compound, space group, system, method, remark, result
4H-SiC, -, "V_Si–Sb_Si center, in the lowest-energy configuration along its migration path", DFT (PBEsol), a rival form or path lies close; not checked against measurements, "relaxation volume for q = -2, EF at the VBM 11.1 Å3; relaxation volume (charge state -2, electron reservoir at the CBM) 10.8 Å3"
InGaZnO4, P2/m, "Zn_Ga center, ordered cation arrangement, most stable geometry at each charge q", DD-r2SCAN, not checked against measurements, defect relaxation volume for q = 0 3.9 Å3
Si, -, "Li_i–Zn_Si center, charge-state-specific ground-state geometry", DD-r2SCAN, -, "relaxation volume for q = -1, EF at the VBM 6.8 Å3; relaxation volume (charge state -1, electron reservoir at the CBM) 9.5 Å3; formation energy shift per percent of tensile biaxial (001) strain, q = -1, at EF = EV -53 meV/%; rate of change of the formation energy with uniaxial-stress tensile strain along [110], q = -1, Fermi energy at the valence band edge, lowest value over orientations -30 meV/%; upper limit over orientations of the formation energy vs. tensile strain slope, uniaxial stress along [110], charge -1, Fermi energy at the valence band edge -20 meV/%"
AlN, -, "H_i–B_Al center, charge-state-specific ground-state geometry", HSE06 hybrid DFT, not checked against measurements, "relaxation volume for q = +1, EF at the VBM -3.2 Å3; relaxation volume (charge state +1, electron reservoir at the CBM) 3.8 Å3; formation energy shift per percent of tensile biaxial (001) strain, q = +1, at EF = EV 121 meV/%; rate of change of the formation energy with uniaxial-stress tensile strain along [100], q = +1, Fermi energy at the valence band edge, lowest value over orientations 1 meV/%; upper limit over orientations of the formation energy vs. tensile strain slope, uniaxial stress along [100], charge +1, Fermi energy at the valence band edge 126 meV/%"
GaN, -, "H_i–F_i center, charge-state-specific ground-state geometry", DD-r2SCAN, not checked against measurements, "defect relaxation volume for q = 0 12.3 Å3; dE_f/dε for biaxial strain in the (001) plane, tension positive, q = 0 -117 meV/%; lowest slope of formation energy vs. tensile strain among defect orientations, uniaxial stress along [100], charge 0 -42 meV/%; strain derivative of the defect formation energy for uniaxial stress along [100] (tensile strain positive), charge state 0, maximum over defect orientations -38 meV/%"
monoclinic HfO2, P21/c, "interstitial C, in the lowest form on its migration path", DFT (PBEsol), a rival form or path lies close; not checked against measurements, "relaxation volume for q = -2, EF at the VBM 14.4 Å3; relaxation volume (charge state -2, electron reservoir at the CBM) 11.5 Å3"
Rh, -, "B_i center, in the lowest-energy configuration along its migration path", DFT (PBEsol), this method missed its lab check, relaxation volume 8.6 Å3
InP, -, "H_i–V_In center, charge-state-specific ground-state geometry", HSE06 hybrid DFT, -, "relaxation volume for q = -1, EF at the VBM -7.5 Å3; relaxation volume (charge state -1, electron reservoir at the CBM) -21.7 Å3; lowest (most negative or least positive) strain derivative of the formation energy among defect orientations, (001) biaxial tension, charge state -1, Fermi level at the valence band maximum 14 meV/%; maximum dE_f/dε over defect orientations for biaxial tensile strain in the (001) plane, q = -1, EF at the VBM 38 meV/%; rate of change of the formation energy with uniaxial-stress tensile strain along [110], q = -1, Fermi energy at the valence band edge, lowest value over orientations -5 meV/%; upper limit over orientations of the formation energy vs. tensile strain slope, uniaxial stress along [110], charge -1, Fermi energy at the valence band edge 25 meV/%"
monoclinic ZrO2, P21/c, "Ge_Zr center, charge-state-specific ground-state geometry", r2SCAN meta-GGA, not checked against measurements, "defect relaxation volume for q = 0 -3.0 Å3; dE_f/dε for biaxial strain in the (001) plane, tension positive, q = 0 191 meV/%; strain coefficient of the formation energy for uniaxial stress along [100], tension positive, charge state q = 0 22 meV/%"
HfZrO4, Pc, "La on Hf's site next to interstitial H, an ordered alloy, in its lowest form at each charge", r2SCAN meta-GGA, not checked against measurements, "relaxation volume for q = -2, EF at the VBM 16.6 Å3; relaxation volume (charge state -2, electron reservoir at the CBM) 12.5 Å3; formation energy shift per percent of tensile biaxial (001) strain, q = -2, at EF = EV -209 meV/%; dE_f/dε (uniaxial stress ∥ [100], tensile ε > 0, q = -2, EF = E_VBM) -32 meV/%"
zinc-blende SiGe, F-43m, "interstitial Zr, an ordered alloy, in the lowest form on its migration path", HSE06 hybrid DFT, not checked against measurements, defect relaxation volume for q = 0 15.8 Å3
alpha-Al2O3, R-3c, "N on O's site next to a vacancy of Al, in its lowest form at each charge", DD-r2SCAN, not checked against measurements, "relaxation volume for q = -1, EF at the VBM 3.8 Å3; relaxation volume (charge state -1, electron reservoir at the CBM) -4.3 Å3"
GaP, -, "Ti_Ga center, charge-state-specific ground-state geometry", HSE06 hybrid DFT, not checked against measurements, "defect relaxation volume for q = 0 6.0 Å3; minimum dE_f/dε over defect orientations for biaxial tensile strain in the (001) plane, charge state 0 -48 meV/%; largest (most positive or least negative) strain derivative of the formation energy among defect orientations, (001) biaxial tension, q = 0 -16 meV/%; lowest slope of formation energy vs. tensile strain among defect orientations, uniaxial stress along [110], charge 0 -24 meV/%; strain derivative of the defect formation energy for uniaxial stress along [110] (tensile strain positive), charge state 0, maximum over defect orientations -8 meV/%"
CaF2-type NiSi2, -, S_Si center, DFT (PBEsol), not checked against measurements, "relaxation volume 2.7 Å3; rate of change of formation energy with (001) in-plane biaxial tensile strain -16 meV/%; strain coefficient of the formation energy for uniaxial stress along [100], tension positive -5 meV/%"
HfSiO4, I41/amd, "F on O's site, in its lowest form at each charge", r2SCAN meta-GGA, a doubtful state; not checked against measurements, "relaxation volume for q = -1, EF at the VBM 4.9 Å3; relaxation volume (charge state -1, electron reservoir at the CBM) 0.9 Å3; formation energy shift per percent of tensile biaxial (001) strain, q = -1, at EF = EV 1 meV/%; rate of change of the formation energy with uniaxial-stress tensile strain along [100], q = -1, Fermi energy at the valence band edge, lowest value over orientations -15 meV/%; upper limit over orientations of the formation energy vs. tensile strain slope, uniaxial stress along [100], charge -1, Fermi energy at the valence band edge 17 meV/%"
β-Si3N4, -, "C_N–B_Si center, charge-state-specific ground-state geometry", r2SCAN meta-GGA, not checked against measurements, "relaxation volume for q = -1, EF at the VBM -2.9 Å3; relaxation volume (charge state -1, electron reservoir at the CBM) -5.2 Å3"